{"formula": "clean NiSi(010) (Pnma setting, b the shortest axis)", "case": "surface Ni atom (bonded to 4 Si, and to 2 Si of the adsorbate; 0.2 Å above the adsorbate-free surface's top heavy atom) beside reacted Si2H6 (split into H4Si2 (on Ni) and 2 × H (on Si)), adsorbate coverage of 0.89 per nm²", "xc": "RPBE ΔSCF on r2SCAN+rVV10 geometries", "remark": "its lab check passed, but had no case like this; the thin slab distorts; the surface is metastable, as it has a lower form; its calibration, in a metal, may not carry over; other products may be lower", "BE(Ni 2p3/2) relative to the Fermi edge with single-line experimental calibration [eV]": 853.58}